monoclinic hafnium dioxide [#14], complex formed by a S atom occupying an O lattice site and a Ta atom occupying a Hf lattice site (S_O–Ta_Hf), charge 0, spin 1/2, on the O site with 3 Hf at a mean 2.08 Å, about C1 symmetry, nucleus: O with 1 Ta at 2.11 Å and 3 Hf at 2.15 to 2.24 Å, 2.11 Å from the atom with the most spin by DFT-HSE06 -> smallest-magnitude principal value of the ¹⁷O hyperfine tensor 2.37 MHz, ¹⁷O principal hyperfine coupling constant (middle by magnitude) 2.69 MHz, principal component of A(¹⁷O) with the largest absolute value -6.63 MHz, core-polarisation term of the isotropic ¹⁷O HFCC 0.97 MHz
α-aluminium oxide, complex formed by a Ca atom occupying an Al lattice site and Cu at an interstitial site (Ca_Al–Cu_i), charge -1, spin 1/2, about C3 symmetry, nucleus: O with 3 Al at 1.79 to 1.88 Å and 1 Cu at 2.10 Å, 2.46 Å from the atom with the most spin, mean of 3 alike by DFT-HSE06 (remark: this charge is never the stable one) -> smallest-magnitude principal value of the ¹⁷O hyperfine tensor -151 MHz, ¹⁷O principal hyperfine coupling constant (middle by magnitude) -151 MHz, principal component of A(¹⁷O) with the largest absolute value -194 MHz, core-polarisation term of the isotropic ¹⁷O HFCC 9.13 MHz
monoclinic ZrO2 [P21/c], Cl on O's site next to Si on Zr's site, charge 0, spin 1/2, on the O site with 3 Zr at a mean 2.09 Å, about C1 symmetry, nucleus: O with 4 Zr at 2.12 to 2.31 Å, 2.12 Å from the atom with the most spin by DFT-HSE06 (remark: this charge is never the stable one) -> smallest-magnitude principal value of the ¹⁷O hyperfine tensor 6.49 MHz, ¹⁷O principal hyperfine coupling constant (middle by magnitude) 8.97 MHz, principal component of A(¹⁷O) with the largest absolute value -11.7 MHz, core-polarisation term of the isotropic ¹⁷O HFCC 3.03 MHz
Si2N2O [Cmc21], Co on Si's site, charge -2, spin 3/2, about C1 symmetry, nucleus: O with 1 Si at 1.56 Å and 1 Co at 1.87 Å, 1.87 Å from the atom with the most spin by DFT-HSE06 -> smallest-magnitude principal value of the ¹⁷O hyperfine tensor -12.2 MHz, ¹⁷O principal hyperfine coupling constant (middle by magnitude) -12.9 MHz, principal component of A(¹⁷O) with the largest absolute value -18.5 MHz, core-polarisation term of the isotropic ¹⁷O HFCC 2.76 MHz
tetragonal strontium titanium oxide [#140], Tc atom occupying a Ti lattice site (Tc_Ti), charge +2, spin 1/2, about C1 symmetry, nucleus: O with 1 Tc at 1.87 Å, 1 Ti at 2.13 Å and 2 Sr at 2.73 to 2.75 Å, 1.87 Å from the atom with the most spin by DFT-HSE06 (remark: some of the distortion may be the host's own) -> smallest-magnitude principal value of the ¹⁷O hyperfine tensor 9.70 MHz, ¹⁷O principal hyperfine coupling constant (middle by magnitude) 11.0 MHz, principal component of A(¹⁷O) with the largest absolute value -40.4 MHz, core-polarisation term of the isotropic ¹⁷O HFCC 12.9 MHz
wurtzite ZnO [P63mc], Ag on Zn's site next to N on O's site, charge +1, spin 1/2, about Cs symmetry, nucleus: O with 4 Zn at 1.93 to 2.03 Å, 4.8 Å from the atom with the most spin by DFT-HSE06 (remark: this charge is never the stable one; the ground state is unsure) -> smallest-magnitude principal value of the ¹⁷O hyperfine tensor 7.06 MHz, ¹⁷O principal hyperfine coupling constant (middle by magnitude) 7.12 MHz, principal component of A(¹⁷O) with the largest absolute value 20.0 MHz, core-polarisation term of the isotropic ¹⁷O HFCC -3.67 MHz
α-quartz silicon dioxide, complex formed by a N atom occupying an O lattice site and Li at an interstitial site (N_O–Li_i), charge -1, spin 1/2, about C1 symmetry, nucleus: O with 2 Si at 1.62 to 1.71 Å, 1.71 Å from the atom with the most spin by DFT-HSE06 (remark: this charge is never the stable one) -> smallest-magnitude principal value of the ¹⁷O hyperfine tensor -97.2 MHz, ¹⁷O principal hyperfine coupling constant (middle by magnitude) -99.6 MHz, principal component of A(¹⁷O) with the largest absolute value -169 MHz, core-polarisation term of the isotropic ¹⁷O HFCC 17.2 MHz
A-lanthanum(III) oxide, complex formed by a Ge atom occupying a La lattice site and a Ge atom occupying a La lattice site (Ge_La–Ge_La), charge +1, spin 1/2, about C1 symmetry, nucleus: O with 1 Ge at 1.79 Å and 2 La at 2.44 to 2.45 Å, 2.74 Å from the atom with the most spin by DFT-HSE06 (remark: this charge is never the stable one) -> smallest-magnitude principal value of the ¹⁷O hyperfine tensor -36.4 MHz, ¹⁷O principal hyperfine coupling constant (middle by magnitude) -36.5 MHz, principal component of A(¹⁷O) with the largest absolute value -56.5 MHz, core-polarisation term of the isotropic ¹⁷O HFCC 4.91 MHz
HfZrO4 (hafnium zirconate) [#7], Au atom occupying a Hf lattice site (Au_Hf), polar orthorhombic phase, Hf and Zr in alternate (001) planes, charge 0, spin 1/2, about C1 symmetry, nucleus: O with 2 Zr at 2.07 to 2.16 Å and 1 Hf at 2.12 Å, 4.45 Å from the atom with the most spin by DFT-HSE06 -> smallest-magnitude principal value of the ¹⁷O hyperfine tensor -9.92 MHz, ¹⁷O principal hyperfine coupling constant (middle by magnitude) -9.96 MHz, principal component of A(¹⁷O) with the largest absolute value -31.8 MHz, core-polarisation term of the isotropic ¹⁷O HFCC 5.89 MHz
wurtzite aluminium nitride, complex formed by an O atom occupying a N lattice site and a Ti atom occupying an Al lattice site (O_N–Ti_Al), charge -1, spin 3/2, about C1 symmetry, nucleus: O with 3 Al at 1.80 to 1.91 Å and 1 Ti at 2.16 Å, part of the defect, 2.16 Å from the atom with the most spin by DFT-HSE06 -> smallest-magnitude principal value of the ¹⁷O hyperfine tensor -17.1 MHz, ¹⁷O principal hyperfine coupling constant (middle by magnitude) -21.8 MHz, principal component of A(¹⁷O) with the largest absolute value -25.1 MHz, core-polarisation term of the isotropic ¹⁷O HFCC 2.20 MHz
alpha-quartz germanium oxide [#152], complex formed by an Al atom occupying a Ge lattice site and a Si atom occupying a Ge lattice site (Al_Ge–Si_Ge), charge +1, spin 1, about C1 symmetry, nucleus: O with 1 Si at 1.60 Å and 1 Ge at 1.76 Å, 5.33 Å from the atom with the most spin by DFT-HSE06 -> smallest-magnitude principal value of the ¹⁷O hyperfine tensor 5.11 MHz, ¹⁷O principal hyperfine coupling constant (middle by magnitude) 5.17 MHz, principal component of A(¹⁷O) with the largest absolute value -14.7 MHz, core-polarisation term of the isotropic ¹⁷O HFCC 5.51 MHz
beta-gallia, complex formed by a Cl atom occupying an O lattice site and a Mg atom occupying a Ga lattice site (Cl_O–Mg_Ga), charge +1, spin 1/2, on the O site with 3 Ga at a mean 1.91 Å and the Ga site with 6 O at a mean 2.00 Å, about C1 symmetry, nucleus: O with 2 Ga at 1.82 Å and 1 Mg at 1.95 Å, 2.82 Å from the atom with the most spin by DFT-HSE06 -> smallest-magnitude principal value of the ¹⁷O hyperfine tensor -0.68 MHz, ¹⁷O principal hyperfine coupling constant (middle by magnitude) -0.83 MHz, principal component of A(¹⁷O) with the largest absolute value -18.8 MHz, core-polarisation term of the isotropic ¹⁷O HFCC 4.78 MHz
rutile TiO2 [P42/mnm], Rh on Ti's site, charge 0, spin 1/2, about C2h symmetry, nucleus: O with 2 Ti at 1.90 to 1.96 Å and 1 Rh at 2.00 Å, 2.0 Å from the atom with the most spin, mean of 2 alike by DFT-HSE06 -> smallest-magnitude principal value of the ¹⁷O hyperfine tensor 0.76 MHz, ¹⁷O principal hyperfine coupling constant (middle by magnitude) 3.16 MHz, principal component of A(¹⁷O) with the largest absolute value -7.72 MHz, core-polarisation term of the isotropic ¹⁷O HFCC 1.17 MHz
cassiterite (stannic oxide), complex formed by a Sb atom occupying a Sn lattice site and a Zn atom occupying a Sn lattice site (Sb_Sn–Zn_Sn), charge +1, spin 1, about C1 symmetry, nucleus: O with 2 Sn at 2.14 to 2.16 Å and 1 Zn at 2.29 Å, with the most spin by DFT-HSE06 -> smallest-magnitude principal value of the ¹⁷O hyperfine tensor 41.6 MHz, ¹⁷O principal hyperfine coupling constant (middle by magnitude) 42.2 MHz, principal component of A(¹⁷O) with the largest absolute value -159 MHz, core-polarisation term of the isotropic ¹⁷O HFCC 57.8 MHz
bixbyite indium sesquioxide, complex formed by a N atom occupying an O lattice site and a Sn atom occupying an In lattice site (N_O–Sn_In), charge +1, spin 1/2, on the In site with 6 O at a mean 2.18 Å, about C1 symmetry, nucleus: O with 1 Sn at 2.11 Å and 3 In at 2.21 to 2.29 Å, 2.82 Å from the atom with the most spin by DFT-HSE06 -> smallest-magnitude principal value of the ¹⁷O hyperfine tensor -1.16 MHz, ¹⁷O principal hyperfine coupling constant (middle by magnitude) -1.77 MHz, principal component of A(¹⁷O) with the largest absolute value -24.0 MHz, core-polarisation term of the isotropic ¹⁷O HFCC 5.96 MHz
MgO [Fm-3m], Cr on Mg's site, charge 0, spin 2, about D4h symmetry, nucleus: O with 1 Cr at 2.07 Å and 5 Mg at 2.12 to 2.13 Å, 2.07 Å from the atom with the most spin, mean of 2 alike by DFT-HSE06 -> smallest-magnitude principal value of the ¹⁷O hyperfine tensor 0.52 MHz, ¹⁷O principal hyperfine coupling constant (middle by magnitude) 0.52 MHz, principal component of A(¹⁷O) with the largest absolute value 2.89 MHz, core-polarisation term of the isotropic ¹⁷O HFCC 0.32 MHz